Calculated properties

r²SCAN predicts that AgCrFe3Se5 (Cm) has a magnetic moment per atom of 0.00 μB/atom.
PBEsol predicts that SbTi (P213) has a magnetic moment per atom of 0.00 μB/atom.
PBE gives pyrite-type MgTe2 (Pa-3) a magnetic moment per atom of 0.00 μB/atom.
HSE06 predicts that C3Li5NaO9 (P1) has a magnetic moment per atom of 0.00 μB/atom.
r²SCAN+U gives Ba6Fe2O9 (Cmmm) a magnetic moment per atom of 0.00 μB/atom.
r²SCAN predicts that AlEu2Ge2 (P4/mbm) has a magnetic moment per atom of 0.00 μB/atom.
HSE06 predicts that Al(CO3)(OH)·H2O (Pc) has a magnetic moment per atom of 0.00 μB/atom.
r²SCAN+rVV10 gives Mg2PoTe (P-6m2) a magnetic moment per atom of 0.00 μB/atom.
r²SCAN+U+rVV10 gives FeO16PbU6 (Immm) (remark: the magnetic order is undecided) a magnetic moment per atom of 0.50 μB/atom.
r²SCAN+U+rVV10 predicts that VOF2 (Cc) has a magnetic moment per atom of 0.00 μB/atom.
r²SCAN predicts that K2IrO4 (I4/mmm) (remark: the magnetic order is undecided) has a magnetic moment per atom of 0.33 μB/atom.
r²SCAN+rVV10 gives Zr3N2Se2Br2 (P-3m1) a magnetic moment per atom of 0.00 μB/atom.
r²SCAN predicts that GaIrZn (Pmmm) has a magnetic moment per atom of 0.00 μB/atom.
r²SCAN0 gives B2HLiO4 (P1) a magnetic moment per atom of 0.00 μB/atom.
HSEsol predicts that AgAsSr (P63/mmc) has a magnetic moment per atom of 0.00 μB/atom.
r²SCAN gives ordered Na0.5Li0.5Cl (Pna21) a magnetic moment per atom of 0.00 μB/atom.